Calculated properties

decomposition of surface-bound CH3NH2 to surface-bound CH3NH and hydrogen adatom on Ru(10-11)
functional: RPBE//rev-vdW-DF2
reaction barrier measured from the adsorbed reactant: 1.07 eV
TS energy vs. gas-phase reactant: 0.33 eV

elementary step CO_ads → C_ads + O_ads at the Al-terminated Al3Ta(110) surface
functional: rev-vdW-DF2
remark: this method missed its lab check
reaction barrier measured from the adsorbed reactant: 0.78 eV
TS energy vs. gas-phase reactant: -0.18 eV

SiFI3(a) → SiI3(a) + F(a) on the Si-terminated (112) face of the tetragonal polymorph of MoSi2
functional: rev-vdW-DF2
remark: this method missed its lab check; an adsorbate has partly split; the path may rise further; a lower path, on which other bonds change too, may exist; the barrier may be far too high, as the path may not begin at the reactant's lowest pose; only an estimate, as no saddle converged
reaction barrier measured from the adsorbed reactant: 1.92 eV

*NiCl → *Ni + *Cl on the mixed Ni/Si-terminated NiSi(111) surface
functional: optB88-vdW//rev-vdW-DF2
remark: the same calculation in rev-vdW-DF2 missed its lab check; the saddle has no imaginary mode on a rigid slab; the surface itself rearranges; the barrier may be too low, as DFT didn't follow the whole path
reaction barrier measured from the adsorbed reactant: 0.61 eV

the reaction SiHCH2CHCH2* → CH2CHCH2* + SiH* on Si-terminated MnP-type RhSi(011) (axes b < a < c)
functional: RPBE//rev-vdW-DF2
reaction barrier measured from the adsorbed reactant: 0.23 eV

decomposition of surface-bound CNH2 to surface-bound CNH and hydrogen adatom on Mo(110)
functional: r2SCAN+rVV10//rev-vdW-DF2
remark: the same calculation in rev-vdW-DF2 missed its lab check
reaction barrier measured from the adsorbed reactant: 1.11 eV

elementary step SiH3OC(CH3)(CHC(CH3)(O))* → SiH2OC(CH3)(CHC(CH3)(O))* + H* over the Co/Si-terminated CoSi2(110) slab
functional: optB88-vdW//rev-vdW-DF2
remark: the same calculation in rev-vdW-DF2 missed its lab check; a lower, chelated state may have been missed; it probably has a faster way to split
reaction barrier measured from the adsorbed reactant: 0.36 eV

the reaction CH3* → CH2* + H* on Si-terminated HfSi(210) (axes b < c < a)
functional: optB88-vdW//rev-vdW-DF2
remark: the same calculation in rev-vdW-DF2 missed its lab check
reaction barrier measured from the adsorbed reactant: 0.85 eV